DFT results

Crystal & System & Method & Remark & (0/+) CTL below the CBM [eV] & (-/0) CTL below the CBM [eV] & (0/+) CTL above the VBM [eV] & (-/0) CTL above the VBM [eV] \\
\hline
N_O in amorphous In-Ga-Zn-O (In:Ga:Zn = 2:3:1) & at the oxygen site bound to gallium at 1.94 and 2.06 Å and to indium at 2.23 and 2.37 Å prior to defect formation & DD-PBE0 & a learned potential made the glass; not checked against measurements, and a related check on crystals missed; a single hole may be bound too weakly; one site in one model & 0.67 & 1.72 & 2.85 & 1.80 \\